{"compound": "Co₂CsAs₂", "space_group": "I4/mmm, No. 139", "method": "DFT (r2SCAN)", "Bader volume averaged over Cs sites [Å^3]": 32.5, "Bader volume averaged over Co sites [Å^3]": 12.9, "Bader volume averaged over As sites [Å^3]": 24.5}
{"compound": "Cu₄Ca₃Si₄", "space_group": "Immm, No. 71", "method": "DFT (r2SCAN)", "Bader volume averaged over Ca sites [Å^3]": 13.5, "Bader volume averaged over Cu sites [Å^3]": 17.6, "Bader volume averaged over Si sites [Å^3]": 22.0}
{"compound": "PbCs₂GeCl₆", "space_group": "Fm3̄m, No. 225", "method": "r²SCAN+rVV10", "Bader volume averaged over Cs sites [Å^3]": 40.5, "Bader volume averaged over Pb sites [Å^3]": 22.7, "Bader volume averaged over Ge sites [Å^3]": 15.3, "Bader volume averaged over Cl sites [Å^3]": 33.3}
{"compound": "InRh₄Ba₂Sb₃", "space_group": "P4̄m2, No. 115", "method": "DFT (r2SCAN)", "Bader volume averaged over Ba sites [Å^3]": 24.8, "Bader volume averaged over Rh sites [Å^3]": 22.3, "Bader volume averaged over In sites [Å^3]": 19.9, "Bader volume averaged over Sb sites [Å^3]": 24.2}
{"compound": "HgAg₂SiSe₂S₂", "space_group": "C2, No. 5", "method": "DFT (r2SCAN)", "Bader volume averaged over Ag sites [Å^3]": 22.3, "Bader volume averaged over Hg sites [Å^3]": 25.8, "Bader volume averaged over Si sites [Å^3]": 7.4, "Bader volume averaged over Se sites [Å^3]": 30.2, "Bader volume averaged over S sites [Å^3]": 26.4}
{"compound": "Ca2ScMoO6", "space_group": "P21/c", "method": "r²SCAN+U", "Bader volume averaged over Ca sites [Å^3]": 11.6, "Bader volume averaged over Sc sites [Å^3]": 8.2, "Bader volume averaged over Mo sites [Å^3]": 9.2, "Bader volume averaged over O sites [Å^3]": 13.3}
{"compound": "Y3Cu11Si4", "space_group": "P63/mmc", "method": "DFT (r2SCAN)", "Bader volume averaged over Y sites [Å^3]": 14.2, "Bader volume averaged over Cu sites [Å^3]": 13.6, "Bader volume averaged over Si sites [Å^3]": 16.8}
{"compound": "In₃ZnMg₄", "space_group": "P4/mmm, No. 123", "method": "DFT (r2SCAN)", "Bader volume averaged over Mg sites [Å^3]": 7.8, "Bader volume averaged over Zn sites [Å^3]": 31.7, "Bader volume averaged over In sites [Å^3]": 36.1}
{"compound": "CaCl3F12", "space_group": "R3c", "method": "DFT (r2SCAN)", "Bader volume averaged over Ca sites [Å^3]": 12.0, "Bader volume averaged over Cl sites [Å^3]": 15.0, "Bader volume averaged over F sites [Å^3]": 16.1}
{"compound": "Co₂Y₂Ge₃", "space_group": "Cmcm, No. 63", "method": "DFT (r2SCAN)", "Bader volume averaged over Y sites [Å^3]": 15.2, "Bader volume averaged over Co sites [Å^3]": 14.5, "Bader volume averaged over Ge sites [Å^3]": 21.7}
{"compound": "YCa₂Te₃", "space_group": "Immm, No. 71", "method": "r²SCAN+rVV10", "Bader volume averaged over Ca sites [Å^3]": 14.5, "Bader volume averaged over Y sites [Å^3]": 17.5, "Bader volume averaged over Te sites [Å^3]": 45.5}
{"compound": "Ga₂U", "space_group": "P6/mmm, No. 191", "method": "DFT (r2SCAN)", "Bader volume averaged over U sites [Å^3]": 23.7, "Bader volume averaged over Ga sites [Å^3]": 20.1}
{"compound": "CaSeO₃", "space_group": "P2₁/m, No. 11", "method": "DFT (r2SCAN)", "Bader volume averaged over Ca sites [Å^3]": 12.4, "Bader volume averaged over Se sites [Å^3]": 12.7, "Bader volume averaged over O sites [Å^3]": 14.6}
{"compound": "Tl2B2Se7", "space_group": "C2/c", "method": "r²SCAN+rVV10", "Bader volume averaged over Tl sites [Å^3]": 31.7, "Bader volume averaged over B sites [Å^3]": 6.4, "Bader volume averaged over Se sites [Å^3]": 29.2}
{"compound": "NaCl₂F₈", "space_group": "C2/c, No. 15", "method": "DFT (r2SCAN)", "Bader volume averaged over Na sites [Å^3]": 8.8, "Bader volume averaged over Cl sites [Å^3]": 13.1, "Bader volume averaged over F sites [Å^3]": 15.8}
{"compound": "C2H7CeO8S", "space_group": "P-1", "method": "r²SCAN+rVV10", "Bader volume averaged over Ce sites [Å^3]": 16.9, "Bader volume averaged over H sites [Å^3]": 3.3, "Bader volume averaged over C sites [Å^3]": 7.6, "Bader volume averaged over O sites [Å^3]": 15.3, "Bader volume averaged over S sites [Å^3]": 3.5}
{"compound": "ZnTi₃C", "space_group": "C2/m, No. 12", "method": "DFT (r2SCAN)", "Bader volume averaged over Ti sites [Å^3]": 11.9, "Bader volume averaged over Zn sites [Å^3]": 20.8, "Bader volume averaged over C sites [Å^3]": 13.7}
{"compound": "In₄PdIrSc₂", "space_group": "Amm2, No. 38", "method": "DFT (r2SCAN)", "Bader volume averaged over Sc sites [Å^3]": 12.8, "Bader volume averaged over Ir sites [Å^3]": 26.5, "Bader volume averaged over Pd sites [Å^3]": 23.1, "Bader volume averaged over In sites [Å^3]": 22.2}
{"compound": "K2NaMgF6", "space_group": "Fm-3m", "method": "DFT (r2SCAN)", "Bader volume averaged over K sites [Å^3]": 19.1, "Bader volume averaged over Na sites [Å^3]": 7.2, "Bader volume averaged over Mg sites [Å^3]": 4.2, "Bader volume averaged over F sites [Å^3]": 15.5}
{"compound": "Sn₂HgI₄", "space_group": "R3̄m, No. 166", "method": "r²SCAN+rVV10", "Bader volume averaged over Hg sites [Å^3]": 45.7, "Bader volume averaged over Sn sites [Å^3]": 25.0, "Bader volume averaged over I sites [Å^3]": 46.6}
{"compound": "C₁₀H₁₀Na₂O₈S₂", "space_group": "P2₁/c, No. 14", "method": "r²SCAN+rVV10", "Bader volume averaged over Na sites [Å^3]": 8.7, "Bader volume averaged over H sites [Å^3]": 4.4, "Bader volume averaged over C sites [Å^3]": 10.8, "Bader volume averaged over O sites [Å^3]": 17.9, "Bader volume averaged over S sites [Å^3]": 5.2}
{"compound": "RbAgBiF5", "space_group": "C2/c", "method": "DFT (r2SCAN)", "Bader volume averaged over Rb sites [Å^3]": 27.1, "Bader volume averaged over Ag sites [Å^3]": 24.7, "Bader volume averaged over Bi sites [Å^3]": 17.8, "Bader volume averaged over F sites [Å^3]": 17.6}
{"compound": "C₁₄H₁₄N₄O₄Zn", "space_group": "Cc, No. 9", "method": "r²SCAN+rVV10", "Bader volume averaged over Zn sites [Å^3]": 11.1, "Bader volume averaged over C sites [Å^3]": 9.5, "Bader volume averaged over O sites [Å^3]": 17.0, "Bader volume averaged over N sites [Å^3]": 13.8, "Bader volume averaged over H sites [Å^3]": 5.9}
{"compound": "Ni₁₃Y₄C₄", "space_group": "Cmmm, No. 65", "method": "DFT (r2SCAN)", "Bader volume averaged over Y sites [Å^3]": 14.0, "Bader volume averaged over Ni sites [Å^3]": 13.2, "Bader volume averaged over C sites [Å^3]": 9.5}